First-principles data

[PBEsol ΔSCF on r2SCAN+rVV10 geometries] (101) surface of α-cristobalite SiO2 bearing 2.4 trimethylsiloxy and 2.4 OH groups per square nanometer, O atom (in a molecule with no bond to the surface; bonded to H and C; donating an H bond to O) of intact adsorbed 2,2,6,6-tetramethyl-3,5-heptanedione (enol), coverage 0.61 per nm² (remark: not checked against measurements; one of several forms of this termination): core-level O 1s binding-energy shift (relative to O bonded to H and C in gaseous Hthd) = -0.06 eV
[r2SCAN ΔSCF] ordered Hf0.5Zr0.5O2 [Pc], H-Ta pair (H(i)–Ta(Hf)), polar orthorhombic phase, Hf and Zr in alternate (001) planes, charge 0, atom: O with 1 Ta at 2.06 Å, 1 Hf at 2.08 Å and 1 Zr at 2.14 Å, 2.1 Å from the defect (remark: such values missed their lab check): core-level O 1s binding-energy shift (relative to the same site in the perfect crystal) = 0.41 eV, core-level O 1s binding-energy shift (relative to the mean over O's sites in the perfect crystal) = 0.19 eV, initial-state part of the O 1s shift (relative to the same site in the perfect crystal) = 0.51 eV, final-state (screening) part of the O 1s shift (relative to the same site in the perfect crystal) = -0.10 eV
[PBEsol ΔSCF on HSE06 geometries] HfO2/SiO2 on Si0.75Ge0.25(001) strained to Si, added O atom (bonded to 2 Si at 1.59 to 1.73 Å with an angle of 134°; 1.1 Å into the amorphous SiO2 from the Si0.75Ge0.25/SiO2 interface at the channel's upper face) at a Si dangling bond (backed by one Ge, one O and one Si) with added O (charge -1; 0.3 Å into the amorphous SiO2 from the Si0.75Ge0.25/SiO2 interface at the channel's upper face) in a stack (remark: atoms' shifts narrowly missed their lab check; one small model of the interface; the alloy is an ordered stand-in): core-level O 1s binding-energy shift (relative to the mean line inside the amorphous SiO2 on the channel's upper face without the defect) = -1.88 eV, initial-state part of the O 1s shift (relative to the mean line inside the amorphous SiO2 on the channel's upper face without the defect) = -1.17 eV, final-state (screening) part of the O 1s shift (relative to the mean line inside the amorphous SiO2 on the channel's upper face without the defect) = -0.71 eV
[LAK ΔSCF on r2SCAN geometries] amorphous In-Ga-Zn oxide (In:Ga:Zn = 1:3:6), O atom (of those within 4 Å) whose 1s level changes most at an O vacancy holding one H (charge +1) (remark: not checked against measurements; a learned potential made the glass; without the cell's charged background, about 0.2 eV higher per unit of positive charge; some sites include a lasting rearrangement of the glass): core-level O 1s binding-energy shift (relative to its element's mean in the defect-free film, mean over 24 sites) = 0.24 eV, core-level O 1s binding-energy shift (relative to its element's mean in the defect-free film, lowest of 24 sites) = -0.55 eV, core-level O 1s binding-energy shift (relative to its element's mean in the defect-free film, highest of 24 sites) = 0.96 eV, core-level O 1s binding-energy shift (relative to its element's mean in the defect-free film, mean over the 4 sites where it's bonded to 2 Ga and 1 Zn) = 0.43 eV, core-level O 1s binding-energy shift (relative to its element's mean in the defect-free film, mean over the 5 sites where it's bonded to 1 Ga and 2 Zn) = 0.02 eV, core-level O 1s binding-energy shift (relative to its element's mean in the defect-free film, mean over the 8 sites where it's bonded to 1 Ga and 3 Zn) = 0.34 eV
[r2SCAN ΔSCF] amorphous indium gallium zinc oxide with an atomic ratio of In:Ga:Zn = 5:1:6, O atom (of a hydroxyl; neighbours Zn at 2.01 Å (which has 4 O), Zn at 2.08 Å (4 O), Zn at 2.14 Å (5 O); H at 0.974 Å; 0.97 Å from the defect) at interstitial H (charge +1; as a hydroxyl; nearest metals Zn at 2.5 Å, Zn at 2.5 Å, Zn at 2.5 Å, Zn at 2.6 Å and Zn at 2.8 Å) (remark: a learned potential made the glass; includes a lasting rearrangement of the glass; without the cell's charged background, about 0.2 eV higher per unit of positive charge): core-level O 1s binding-energy shift (relative to its element's mean in the defect-free film) = 1.89 eV
[r2SCAN ΔSCF on HSE06 geometries] Si4O5N2 on Si(001), added O atom (bonded to 2 Si at 1.64 Å with an angle of 122°; 3.6 Å into the amorphous Si4O5N2 from the interface) at an N dangling bond (backed by two Si) with O in place of the N (charge 0; 3.6 Å into the amorphous Si4O5N2 from the interface) in a stack (remark: atoms' shifts narrowly missed their lab check; one small model of the interface): core-level O 1s binding-energy shift (relative to the mean line inside the amorphous Si4O5N2 without the defect) = -0.32 eV
[HSE06 ΔSCF on r2SCAN geometries] h-BN [P63/mmc], O on N's site next to interstitial H, at the measured lattice, charge 0, atom: O with 3 B at 1.43 to 1.72 Å, part of the defect (remark: such values missed their lab check): core-level O 1s binding-energy shift (relative to O on N's site at charge +1) = -2.56 eV
[r2SCAN ΔSCF] amorphous gallium zinc oxide with an atomic Ga:Zn ratio of 1:1, O atom (neighbours Ga at 1.79 Å (which has 4 O), Ga at 1.84 Å (4 O), Zn at 2.00 Å (5 O); 3.18 Å from the defect) at an O vacancy holding one H (charge +1; as H on metal; the missing O was bonded to 2 Ga and 1 Zn; nearest metals Ga at 1.8 Å, Zn at 2.1 Å, Ga at 2.8 Å, Zn at 2.9 Å and Ga at 3.2 Å) (remark: not checked against measurements; a learned potential made the glass; without the cell's charged background, about 0.2 eV higher per unit of positive charge): core-level O 1s binding-energy shift (relative to its element's mean in the defect-free film) = 0.56 eV
[r2SCAN ΔSCF] amorphous Ga2O3, O atom (neighbours Ga at 1.85 Å (which has 4 O), Ga at 1.92 Å (5 O), Ga at 1.95 Å (5 O)), defect-free, quenched sample 8 (remark: not checked against measurements; a learned potential made the glass): core-level O 1s binding-energy shift (relative to its element's mean in the defect-free film) = -0.19 eV
[PBEsol ΔSCF on HSE06 geometries] a-SiO2/a-InGaZnO4 stack (model 2), O atom (bonded to 1 H at 0.97 Å and 1 Si at 1.58 Å with an angle of 128°; bonded to the added H; 4.2 Å into the amorphous SiO2 from the interface) at an O vacancy with added H (charge +3; 4.6 Å into the amorphous SiO2 from the interface) in a stack (remark: atoms' shifts narrowly missed their lab check; one small model of the interface; includes a wider rearrangement of the stack; atoms move off their sites; the passivant doesn't stay bonded at the defect; includes this model's interface dipole): core-level O 1s binding-energy shift (relative to the mean line inside the amorphous InGaZnO4 without the defect) = 3.33 eV, initial-state part of the O 1s shift (relative to the mean line inside the amorphous InGaZnO4 without the defect) = 1.36 eV, final-state (screening) part of the O 1s shift (relative to the mean line inside the amorphous InGaZnO4 without the defect) = 1.97 eV
[PBEsol ΔSCF on r2SCAN+rVV10 geometries] (2×1)-reconstructed Si0.5Ge0.5(100) with each dimer atom capped by a single H, O atom (in C4H9O; bonded to C, and to Si of the surface) of reacted tBuOH (split into C4H9O (on Si) and H (on Ge)), coverage 0.82 per nm² (remark: not checked against measurements; one random arrangement of the alloy; other products may be lower): core-level O 1s binding-energy shift (relative to O bonded to H and C in gaseous tBuOH) = -2.14 eV
[r2SCAN ΔSCF on HSE06 geometries] amorphous SiO2 with an amorphous Al2O3 overlayer, O atom (bonded to 3 Al at 1.78 to 1.83 Å; 2.5 Å from the defect's centre; 0.6 Å into the amorphous Al2O3 from the interface) at interstitial H (charge -1; 1.4 Å into the amorphous SiO2 from the interface) in a stack (remark: atoms' shifts narrowly missed their lab check; one small model of the interface): core-level O 1s binding-energy shift (relative to the same atom without the defect) = -0.92 eV